Computed values

formula	space group	system	method	result
monoclinic TcClF3	P21/c	-	r²SCAN+rVV10	highest magnetic moment on any atom 1.50 μ_B; saturation magnetization 0.00 T; energy of the lowest non-ferromagnetic order relative to the ferromagnetic state -22 meV per magnetic atom
orthorhombic Cu3Te4Cl4	Cmce	-	optB86b-vdW	atomic volume 25.9 Å³/atom
orthorhombic nickel(II) stannate (NiSnO3)	Pmn21	-	r²SCAN+U+rVV10	E_form -1.64 eV per atom
rhombohedral PtCoBaO4	R3	-	r²SCAN+U	calculated energy band gap 1.63 eV
monoclinic AlLuO2F2	C2/c	-	DFT (r2SCAN)	E_form -3.82 eV per atom
NaSrNbVO6	I4122	double counting: following, bands: r2scan, kelvin: 600	r²SCAN+DMFT at 600 K	percentage of magnetic-ion-derived states at the poorer edge of the DMFT gap Eg, reported as 0 if Eg is zero or set by a wide band 0.00 %
Ti4N5	I4/m	-	DFT (r2SCAN)	modulus of elasticity in shear 168 GPa; modulus of elasticity 408 GPa
orthorhombic Al2MgSiO6	Cmcm	-	DFT (r2SCAN)	calculated direct band gap 6.21 eV